First-principles data

r²SCAN with HSE06 band edges predicts that an As interstitial defect in wurtzite ZnO (space group P63mc, #186) (remark: a lower state may be missing; an unsure finite-size correction; the host's gap may be too narrow) has a charge-state transition level (3+/1+) referenced to the VBM of 1.80 eV and a charge-state transition level (3+/1+) under the CBM of 0.75 eV.

transition-state theory on optB88-vdW//r²SCAN+rVV10 gives the reaction [C4H12NSi]* + Ru(tmm)(CO)3 → [C4H12NSi]Ru(tmm)(CO)2* + CO (Ru(tmm)(CO)3 = tricarbonyl(trimethylenemethane)ruthenium) at a full inhibitor layer of bis(dimethylamino)dimethylsilane (bound by SiMe2(NMe2)2 + H* → SiC4H12N* + C2H7N; 1.8 per nm²), less one molecule per cell, on a-Al2O3 slab with 7.2 surface OH per nm² (10 Pa gas pressure, 1.11 nm² cell) (remark: not checked against measurements; an unconfirmed saddle; one patch of a glass that a learned potential made; the slab has a lower form; with estimated vibrations) a log10 of the site-normalized net reaction rate in s⁻¹ at 150 °C, with competing channels neglected of -13.5, a log10 of the site-normalized net reaction rate in s⁻¹ at 250 °C, with competing channels neglected of -11.0 and a log10 of the site-normalized net reaction rate in s⁻¹ at 350 °C, with competing channels neglected of -9.2.

ωB97M-V/C-PCM//B3LYP-D4 with no outer waters gives the aqueous equilibrium [Sn(H2O)5]²⁺ + C2O4²⁻ ⇌ [Sn(C2O4)(H2O)2] + 3 H2O (ligand, in any protonation state: oxalate) (remark: the same calculation in ωB97M-V/SMD missed its lab check) a log10 of the complex formation constant at 25 °C of 29.7.

LAK on r²SCAN geometries gives an O atom (bonded to 2 In and 1 Ga; 2.42 Å from the defect) at an O vacancy holding one H (charge +1; as H on metal; the missing O was bonded to 1 In and 2 Ga; nearest metals Ga at 1.9 Å, In at 2.0 Å, Ga at 2.9 Å, In at 3.1 Å and Zn at 3.3 Å) in amorphous InGaZnO_x (In/Ga/Zn molar ratio 1/2/1) (remark: such values missed their lab check; a learned potential made the glass; includes a lasting rearrangement of the glass) a C_Q(¹⁷O) of -3.87 MHz.

r²SCAN+rVV10 with PBEsol's Born charges and ε∞ gives a (110) superlattice of perovskite SrTiO3 and SrHfO3 (1 and 1 cation planes in turn, stress-free, space group P21, pseudocubic axes a ≤ b, single domain at 0 K and fixed strain) (remark: this method missed its lab check; the cell is polar, so this may be a frozen ferroelectric's response; omits the quantum motion that keeps real SrTiO3 non-polar) a relative permittivity perpendicular to the layers, evaluated between ±1 MV/cm of 50.6, an induced polarization P_ind (1 MV/cm, E ⊥ layers) of 4.39 μC cm⁻² and an out-of-plane ESD at 1 MV/cm of 2.19 J/cm³.

ωB97M-V/SMD//B3LYP-D4 gives aqueous-phase Ge–F hydrolysis of [GeF4–F]⁻ with H3O⁺ acting as the acid (plus 3 explicit H2O, etchant conc. 1 M, proceeding associatively) (remark: this method missed its lab check; a structure keeps a stray imaginary mode) an electronic energy of TS1 (Ge–O bond formation) relative to the isolated reactants of -30.0 kJ mol⁻¹.

ωB97X-D3(BJ) gives gaseous GePhCl3 (name: trichloro(phenyl)germane) a vibrational zero-point energy of 2.624 eV.

r2SCAN predicts that a Zn atom (bonded to 5 O at 1.92 to 2.30 Å) in amorphous InGaZnO4 cooled from the melt at 270 K/ps (quenched, defect-free, sample ID 4) (remark: such values missed their lab check; a learned potential made the glass) has a ⁶⁷Zn quadrupolar coupling constant C_Q of -31.1 MHz and a quadrupolar asymmetry parameter η_Q of 0.72.

HSE06-D3(BJ)//r²SCAN+rVV10 gives the reaction SiHCl3(g) → SiHCl2* + Cl* (dissociative adsorption; SiHCl2 goes to the Si atom and Cl to the Ga atom) at the two atoms of one dimer (bare Si and bare Ga) on otherwise hydrogen-covered silicon (001)-(2×1) surface (in-plane supercell area 2.36 nm²) (remark: r2SCAN+rVV10 missed its lab check on barriers; its electronic state is in doubt) a reverse barrier of 1.42 eV.

r²SCAN+rVV10//rev-vdW-DF2 predicts that Al(CH3)2F* dissociation into Al(CH3)F* and CH3* on the Al/Ir-terminated IrAl(110) surface (remark: the same calculation in rev-vdW-DF2 missed its lab check) has a reaction barrier measured from the adsorbed reactant of 0.18 eV and a TS energy vs. gas-phase reactant of -2.22 eV.

rev-vdW-DF2 gives an ordered monolayer of the sulfonic acid C18H38O3S (R-SO3H → RSO3* + H*, R = octadecyl, H* on a surface anion) on clean Cu2O(111) (remark: not checked against measurements; a non-stoichiometric surface may be more stable; a small difference, which magnifies errors; at one density or more, not every molecule is bonded to the surface; at one density or more, protons moved, so the layer isn't quite the equation's product; at one density or more, includes a rearrangement of the surface) a ΔE per added molecule (3.23 → 4.84 molecules/nm², ΔE < 0 favorable) of -2.1 eV.

HSE06-D3(BJ)//r²SCAN+rVV10 with a ωB97M-V cluster correction gives the reaction GeH4(g) → GeH3* + H* (dissociative adsorption) at two bonded surface atoms (bare Ge and bare Ge) on H-covered Si(110) surface, apart from the reacting sites (in-plane supercell area 1.25 nm²) (remark: not checked against measurements) an E_ads of the unreacted molecule (negative = bound) of -0.40 eV and a reaction energy relative to the separated reactants of -1.97 eV.

rev-vdW-DF2 predicts that HCO on the methylcyclopentadienyl-modified Ir(111) slab (initial MeCp surface density 1.9 per nm²) (slab cell with a surface area of 1.61 nm²) has a net Bader charge of the adsorbate of -0.35 e, a ΔWF on adsorption of -0.06 eV and a top harmonic vibrational frequency of the adsorbed species of 2844 cm⁻¹.

r²SCAN-D4//ωB97X-D3(BJ) predicts that the gas-phase dissociative electron attachment e⁻ + POCl2 → POCl⁻ + Cl (remark: not checked against measurements) has a 0 K thermochemical limit for the reaction of 0.49 eV.

r²SCAN+rVV10 predicts that the reaction HfCp2Me2 → C12H15Hf* + H* (by C-H scission; HfCp2Me2 = bis(cyclopentadienyl)dimethylhafnium) at a full inhibitor layer of pyridine (bound by pyridine → pyridine*; 2.5 per nm²), less one molecule per cell, on clean (0001) surface of ruthenium (in-plane cell area 1.57 nm²) has a Bader atomic charge of the Ru atom taking part in the reaction, at the transition state of 0.05 e, a Bader atomic charge of the C atom taking part in the reaction, at the transition state of -0.33 e and a Bader atomic charge of the H atom taking part in the reaction, at the transition state of -0.03 e.

LAK on r²SCAN geometries gives an O atom (bonded to 1 In and 2 Zn; 3.96 Å from the defect) at an O vacancy (charge +2; the missing O was bonded to 3 In; nearest metals In at 2.1 Å, In at 2.3 Å, In at 2.9 Å, Zn at 2.9 Å and Zn at 3.1 Å) in amorphous oxide of In and Zn in the atomic ratio 1:5 (remark: such values missed their lab check; a learned potential made the glass; includes a lasting rearrangement of the glass) a C_Q(¹⁷O) of 3.59 MHz.

optB88-vdW//rev-vdW-DF2 predicts that SiF* + H* → Si* + HF* on PtSi(011) (Si termination, cell with b < a < c) (remark: not checked against measurements) has a reaction energy relative to isolated adsorbed species, without coadsorbate interactions of 2.00 eV.

r²SCAN with semicore states predicts that an In atom (bonded to 5 O at 2.08 to 2.21 Å) in amorphous InGaZnO_x (In/Ga/Zn molar ratio 4/2/3) (quenched, defect-free, sample ID 2) (remark: such values missed their lab check, which had only other elements; a learned potential made the glass) has a ¹¹⁵In NQCC (C_Q) of 332 MHz.

HSE06 predicts that a substitutional Hf dopant in diamond (C) (neutral charge state) (remark: from a small supercell, whose images affect the defect strongly) has a shortest Hf–C distance around Hf (×3) of 1.86 Å, a spring constant along the Hf–C axis for each of the 3 nearest C atoms of 39.9 eV/Å², a Hf–C distance (4th nearest C atom) of 2.09 Å and a k_stretch(Hf–C) for the 4th nearest C of 18.1 eV/Å².

optB88-vdW//rev-vdW-DF2 predicts that the Ta(HCl)(NH)Cl3 adsorbate on an ε-TaN(10-11) slab with N termination (remark: the same calculation in rev-vdW-DF2 missed its lab check; some starts fell apart, so it may be short-lived) has a formation energy relative to Ta(s), HCl(g), NH3(g) and H2(g) of -7.34 eV.

ωB97M-V//ωB97X-D3(BJ) predicts that gaseous ReOF3 (name: trifluorooxorhenium) has a ground-state multiplicity of 3.

RPBE ΔSCF on r²SCAN+rVV10 geometries predicts that a Mo atom (bonded to 5 Cl, and to 2 W of the surface) of intact adsorbed MoCl5 on pristine tungsten (110) substrate (at a coverage of 0.88/nm²) (remark: its lab check passed, but had no case like this; may be in another magnetic state; its calibration, in a metal, may not carry over; at best metastable, as a reacted form is lower; less sure for a transition metal in a compound) has a Mo 3d5/2 core-electron binding energy (CEBE) from E_F on a scale anchored to one measured line of 227.91 eV.

B3LYP-D4/C-PCM gives the aqueous cleavage of the Ge-O bond of Ge(GeH3)3-OH (a cluster model of germanium) by HF with H3O⁺ (with 3 extra water molecules treated explicitly, 1 mol L⁻¹ preassembled etchant, via an associative pathway) (remark: this method missed its lab check) a Gibbs energy change at 25 °C on going from the structure at the foot of the ωB97M-V barrier to the one at its top of 15.8 kJ mol⁻¹.

r²SCAN+rVV10 gives the reaction SiH3Me → SiH2Me* + H* (opening one of the surface's Si-Si bonds; SiH3Me = methylsilane) on silicon (100) surface, 2×1 dimer reconstruction, with one chlorine atom on each dimer atom (in-plane cell area 1.18 nm²) a length of the new Si-Si bond in the product of 2.34 Å and a d_H-Si (new bond, product state) of 1.50 Å.

LC-ωPBE gives a C3≡Si• dangling bond near the SiO2/4H-SiC(1-100) interface (0.2 Å into the 4H-SiC from interface 1, total charge 0, reaction: Si• + H2 → Si-H + H) (remark: one path at one site in one model; the end was held apart, and is no minimum; the same calculation in HSE06 missed its lab check) an E_FS − E(DB⁰) − E(H2, gas) of 0.94 eV.

B2GP-PLYP-D3(BJ)//ωB97X-D3(BJ) gives the gas-phase dissociative ionization e⁻ + WOCl4(PMe3) → WOCl3(PMe3) + Cl⁺ + 2 e⁻ (remark: not checked against measurements) a 0 K thermochemical limit for the reaction of 15.28 eV.

PBEsol + non-self-consistent spin-orbit coupling on rescaled r²SCAN geometries predicts that a free-standing 0.32 nm thick (001) film of RhSi (space group Pnma) (4 atomic layers, both faces Si-terminated and cut 0.93 Å above the next Rh layer) (remark: the relaxation wasn't fully converged; functionals differ widely on its moments) has an electronic density of states at the Fermi energy, N(E_F) of 1.69 states/(eV atom).

r2SCAN predicts that an In atom (bonded to 6 O; 3.67 Å from the defect) at an O vacancy (charge +2; the missing O was bonded to 3 In and 1 Zn; nearest metals In at 2.4 Å, In at 2.5 Å, In at 2.6 Å, Zn at 2.8 Å and In at 3.5 Å) in amorphous InGaZnO_x (In/Ga/Zn molar ratio 3/1/2) (remark: not checked against measurements; a learned potential made the glass; without the cell's charged background, about 0.2 eV higher per unit of positive charge; with the core hole its sign may differ) has an In 1s XPS binding energy shift (initial-state approximation) referenced to the mean of all In sites in the defect-free film of -0.09 eV and an initial-state chemical shift of the In 1s XPS binding energy from the same atom's defect-free value of 0.01 eV.

r²SCAN on r²SCAN+rVV10 geometries gives Y in place of Zr paired with a vacancy of O at the 180° domain wall on (010) in polar orthorhombic (Pca21) ZrO2 (with the tetragonal pattern kept and the polar layers in register, charge +1, defect at (0, 0, 0) and (-0.25, -0.25, 0.25) of the non-polar parent's cell, 3-fold O site, one defect per 54 Å² of wall, wall moving with oxygen staying in its cation tetrahedron) (remark: not checked against measurements) a total barrier to moving the same area of domain wall with no defect present of 0.056 eV.

HSE06 gives wurtzite AlN with Zn on 8.33% of the cation sites and Zr on 8.33% of the cation sites (stress-free, one quasi-random Al40Zn4Zr4N48 cell, single domain) (remark: the same calculation in r2SCAN+rVV10 missed its lab check) a piezoelectric coefficient d33 of 7.9 pm/V, a piezoelectric coefficient d31 of -3.1 pm/V, a piezoelectric coefficient d15 of -3.1 pm/V and an effective thin-film piezoelectric constant d33,f, clamped in plane, along c of 5.58 pm/V.

RPBE//rev-vdW-DF2 predicts that the reaction SiC* → C* + Si* on Si-terminated tetragonal WSi2(112) (remark: not checked against measurements; the surface itself rearranges) has a reaction energy relative to isolated adsorbed species, without coadsorbate interactions of 0.68 eV.

transition-state theory on optB88-vdW//r²SCAN+rVV10 predicts that the reaction MeSO3H → O3SMe* + H* (by O-H scission; MeSO3H = methanesulfonic acid) on amorphous HfO2 with 6.7 OH per nm² (1.19 nm² cell, gas at 10 Pa) (remark: r2SCAN+rVV10 missed its lab check on sticking probabilities; no saddle was found; one patch of a glass that a learned potential made; the product can fall back, so it assumes a further step that takes 1 s) has a log10 of the site-normalized net reaction rate in s⁻¹ at 150 °C, with competing channels neglected of 4.4, a log10 of the site-normalized net reaction rate in s⁻¹ at 250 °C, with competing channels neglected of 4.1, a log10 of the site-normalized net reaction rate in s⁻¹ at 350 °C, with competing channels neglected of 1.4 and a log10 of the site-normalized net reaction rate in s⁻¹ at 450 °C, with competing channels neglected of -0.7.